Simulation summary

r2SCAN+U run on VMnCoO4 in Imma finished: net spin moment = 0.0 μB per atom
DFT (r2SCAN) run on RhPt2PdO6 in Cmmm finished: net spin moment = 0.0 μB per atom
hybrid DFT (HSE06) run on SbSF in P2_1 finished: calculated smallest valence-to-conduction band separation at the same k-point = 2.02 eV
DFT (PBE) run on double perovskite MnCoY2O6 finished: V/N = 11 Å³/atom
DFT (r2SCAN) run on GdCrB4 in Cmmm finished: net spin moment = 0.0 μB per atom
DFT (r2SCAN) run on Mn2Ca3N2F4 in Pmmn finished: maximum on-site magnetic moment = 3.51 μ_B, saturation magnetization = 0.00 T, ferromagnetic stabilization energy relative to the lowest competing magnetic order = -583 meV per magnetic atom
hybrid DFT (HSE06) run on Bi2Se2S in Pnma finished: calculated smallest valence-to-conduction band separation at the same k-point = 1.68 eV
DD-r2SCANH run on CaSO4 in I41/a finished: calculated energy gap = 10.5 eV
DFT (PBE) run on B2 HgLa finished: maximum on-site magnetic moment = 0.17 μ_B, saturation magnetization = 0.07 T, magnitude of the spin polarisation of the Fermi-level density of states = 38 %, ferromagnetic stabilization energy relative to the lowest competing magnetic order = 11 meV per magnetic atom
hybrid DFT (HSE06) run on Zr2Br3Cl3 in Pmmn finished: calculated smallest valence-to-conduction band separation at the same k-point = 1.10 eV
HSEsol run on Be3Na2KSb3 in P-6m2 finished: net spin moment = 0.0 μB per atom
DFT (r2SCAN) run on BiAgLi2O4 in P2/c finished: volumetric mass density = 7.02 g cm⁻³, ΔE vs. competing phases = 70 meV/atom, atomization energy per atom = 3.68 eV per atom